Calculated properties

monoclinic AsBiCu<sub>2</sub>Sb<sub>2</sub>Sn<sub>2</sub> [#5] was studied in r²SCAN, where its formation energy equals 0.06 eV/atom.
orthorhombic Hf<sub>2</sub>In<sub>3</sub>NbTi<sub>6</sub> [#65] was studied in r²SCAN, where its formation energy equals -0.14 eV/atom.
Within MACE-MPA-0 (machine-learned potential), tetragonal B<sub>2</sub>Ru<sub>2</sub>Zn [#127] is found to have a formation energy of -0.19 eV/atom.
ilmenite cadmium metastannate was studied in WC, where its formation energy equals -1.45 eV/atom.
Measurements on SrP2O6 (phase not stated) find a formation enthalpy of -587.5 kcal/mol (derived from vapour pressure data, Knudsen effusion). Within LDA, trigonal SrP<sub>2</sub>O<sub>6</sub> (strontium metaphosphate) [#162] (remark: doubtful: it includes the strain energy of another functional's geometry) is found to have a formation energy of -2.79 eV/atom.
tetragonal Au<sub>4</sub>BaO<sub>4</sub>Sr [#119] was studied in MACE-MPA-0 (machine-learned potential), where its formation energy equals -1.20 eV/atom.
trigonal CGe<sub>4</sub>Si [#156] was studied in SCAN, where its formation energy equals 0.43 eV/atom.
Within mBEEF, HgGa2Se4 [P-42m] is found to have a formation energy of -0.51 eV/atom.
Within LDA, cubic CuV [#221] is found to have a formation energy of 0.30 eV/atom.
Within TM, isokite (CaFMgO<sub>4</sub>P) is found to have a formation energy of -3.08 eV/atom.
Within r²SCAN+rVV10, hexagonal TiSiO<sub>4</sub> (titanium orthosilicate) [#186] (remark: doubtful: it includes the strain energy of another functional's geometry) is found to have a formation energy of -3.10 eV/atom.
triclinic CdMg<sub>4</sub>Se<sub>6</sub>Zn [#1] was studied in r²SCAN, where its formation energy equals -1.24 eV/atom.
orthorhombic Ag<sub>2</sub>BaCdZn [#22] was studied in BEEF-vdW, where its formation energy equals -0.23 eV/atom.
Within LDA+SOC, tetragonal Mo<sub>5</sub>Nb<sub>2</sub>Ta [#139] (remark: doubtful: it includes the strain energy of another functional's geometry) is found to have a formation energy of -0.10 eV/atom.
Within r²SCAN, rhombohedral Ga<sub>3</sub>InO<sub>8</sub>Zn<sub>2</sub> [#166] is found to have a formation energy of -1.92 eV/atom.
Within rev-vdW-DF2, RbKAuAs [P21/m] is found to have a formation energy of -0.50 eV/atom.